Computed values

At the GGA-PBEsol level, a neutral Si vacancy (site 2 of 2) in R8 Si in R-3 (under -1% of biaxial strain in the (0001) plane, 32-atom cell, from the pure elements) shows an E$_{form}$ of 2.29 eV. According to GGA-PBEsol, a neutral Hf vacancy (site 2 of 2) in GeHf3O8 in P-4m2 (24-atom cell, from the pure elements) (remark: doubtful) has an E$_{form}$ of 16.39 eV. At the GGA-PBE level, a neutral Si interstitial in SiGe7 in Cmm2 (under -1% of biaxial strain in the (110) plane, 32-atom cell, Si-rich) (remark: doubtful: it includes the strain energy of another functional's geometry) shows an E$_{form}$ of 4.02 eV. At the GGA-PBE level, neutral interstitial Ga in trigonal Ga$_2$AlP$_2$As in P3m1 (24-atom supercell, elemental reference states) (remark: doubtful: it includes the strain energy of another functional's geometry) shows an E$_{form}$ of 3.55 eV. According to r²SCAN, a neutral Ga vacancy in trigonal Cu$_2$ScGaO$_4$ in P$\bar{3}$m1 (32-atom supercell, elemental reference states) has an E$_{form}$ of 6.90 eV. According to WC, a neutral Na vacancy (site 1 of 3) in KNa5S6 in Amm2 (36-atom cell, from the pure elements) (remark: doubtful: it includes the strain energy of another functional's geometry) has an E$_{form}$ of 2.41 eV. According to MACE-MPA-0 (machine-learned potential), neutral Si on the Ni site in cubic Ni$_3$Si in Pm$\bar{3}$m (Si-rich case, periodic cell with 32 atoms) has an E$_{form}$ of -0.68 eV. At the r²SCAN level, a neutral Se vacancy in tetragonal ThOSe in P4/nmm (24-atom supercell, elemental reference states) shows an E$_{form}$ of 4.30 eV. According to PET-OMAD-S (machine-learned potential), neutral S on the W site (site 3 of 3) in trigonal NbW$_3$S$_7$Se in P3m1 (36-atom supercell, elemental reference states) (remark: doubtful: it includes the strain energy of another functional's geometry) has an E$_{form}$ of 5.11 eV. At the GGA-PBE level, a neutral Se vacancy (next to 1 Mo and 2 W) in WMo3Se4Te4 in Imm2 (24-atom cell, from the pure elements) (remark: doubtful: it includes the strain energy of another functional's geometry) shows an E$_{form}$ of 3.11 eV. According to SevenNet-l3i5 (machine-learned potential), a neutral Na vacancy in rhombohedral Na$_2$Sb$_4$O$_{11}$ in R$\bar{3}$c (34-atom supercell, elemental reference states) has an E$_{form}$ of 4.53 eV. According to PET-OMat-S (machine-learned potential), a neutral Pd vacancy (site 1 of 2) in orthorhombic Pd$_2$Zn in Pnma (Pd-rich case, periodic cell with 24 atoms) has an E$_{form}$ of 1.28 eV. According to r²SCAN, a neutral Ni vacancy (site 1 of 2) in Ni3Sn in Pmmn (32-atom cell, Sn-rich) (remark: doubtful: it includes the strain energy of another functional's geometry) has an E$_{form}$ of 0.48 eV. At the GGA-PBEsol level, a neutral O vacancy (next to 3 Ru) in rhombohedral TiRu$_3$O$_8$ in R$\bar{3}$ (24-atom supercell, elemental reference states) shows an E$_{form}$ of 3.85 eV. According to DFT-LDA, a neutral Al vacancy (site 2 of 4) in trigonal ordered Ga$_{0.5}$Al$_{0.5}$P$_{0.875}$As$_{0.125}$ in P3m1 (48-atom supercell, elemental reference states) (remark: doubtful: it includes the strain energy of another functional's geometry) has an E$_{form}$ of 5.12 eV. At the r²SCAN level, neutral In on the Ga site (site 2 of 2) in triclinic ordered In$_{0.5}$Al$_{0.5}$GaO$_3$ in P1 (30-atom supercell, elemental reference states) shows an E$_{form}$ of 0.95 eV. At the MACE-MPA-0 (machine-learned potential) level, neutral interstitial As in trigonal ordered GaAs$_{0.5}$Sb$_{0.5}$ in P3m1 (36-atom supercell, elemental reference states) shows an E$_{form}$ of 1.63 eV. At the PET-OMAD-S (machine-learned potential) level, a neutral Si vacancy (5-fold site) in tetragonal LaIrSi$_3$ in I4mm (45-atom supercell, elemental reference states) shows an E$_{form}$ of 1.99 eV. According to GGA-PBEsol, a neutral C vacancy in 3C-SiC in F-43m (54-atom cell, C-rich) has an E$_{form}$ of 4.28 eV. At the RPBE level, neutral Si on the Ge site (6-fold site) in rhombohedral GeSi$_2$N$_4$ in R3m (28-atom supercell, elemental reference states) (remark: doubtful: it includes the strain energy of another functional's geometry) shows an E$_{form}$ of -2.70 eV. According to PET-MAD-S 1.6 (machine-learned potential), a neutral Pt-on-Li antisite in LiPtF6 in R-3 (32-atom cell, from the pure elements) has an E$_{form}$ of 3.12 eV. At the MACE-MPA-0 (machine-learned potential) level, a neutral P vacancy in In4N2PSb in P1 (32-atom cell, from the pure elements) shows an E$_{form}$ of 0.34 eV. According to GGA-PBE, neutral Mg on the Zn site in cubic Mg$_2$AgZn in Fm$\bar{3}$m (32-atom supercell, elemental reference states) has an E$_{form}$ of 0.23 eV. According to DFT-LDA, a neutral Se vacancy in trigonal ordered MoS$_{1.5}$Se$_{0.5}$ in P3m1 (24-atom supercell, elemental reference states) (remark: doubtful: it includes the strain energy of another functional's geometry) has an E$_{form}$ of 2.81 eV. According to GGA-PBEsol, a neutral La interstitial in LaMo6S8 in R-3 (30-atom cell, from the pure elements) (remark: doubtful: it includes the strain energy of another functional's geometry) has an E$_{form}$ of -0.53 eV. According to SevenNet-0+D3(BJ) (machine-learned potential), a neutral Ti vacancy in alpha-TiNBr in Pmmn (24-atom supercell, elemental reference states) has an E$_{form}$ of 8.63 eV. At the PBE+D3 level, neutral Au on the La site (site 2 of 2) in orthorhombic LiLa$_4$AuO$_8$ in Cmmm (28-atom supercell, elemental reference states) (remark: doubtful: it includes the strain energy of another functional's geometry) shows an E$_{form}$ of 9.15 eV. At the DFT-LDA level, neutral Ga on the P site (site 2 of 5) in monoclinic ordered In$_{0.8}$Ga$_{0.2}$P in Cm (30-atom supercell, elemental reference states) (remark: doubtful: it includes the strain energy of another functional's geometry) shows an E$_{form}$ of 2.03 eV. According to GGA-PBEsol, a neutral S vacancy (next to 3 Be and 1 Mg) in MgBeZn2S4 in R3m (32-atom cell, from the pure elements) has an E$_{form}$ of 4.62 eV. At the GGA-PBE level, a neutral Ge vacancy in W5Ge3 in P63/mcm (32-atom cell, Ge-rich) (remark: doubtful: it includes the strain energy of another functional's geometry) shows an E$_{form}$ of 0.43 eV. According to SCAN, a neutral Si vacancy in ZrBeSi in Cmcm (under +0.75% of biaxial strain in the (10-10) plane (on the ordered crystal's own axes), 24-atom cell, from the pure elements) (remark: doubtful: it includes the strain energy of another functional's geometry) has an E$_{form}$ of 3.72 eV. According to PBE+D3(BJ), a neutral Ce vacancy (4-fold site) in trigonal CeOS in P3m1 (36-atom supercell, elemental reference states) (remark: doubtful: it includes the strain energy of another functional's geometry) has an E$_{form}$ of 7.13 eV.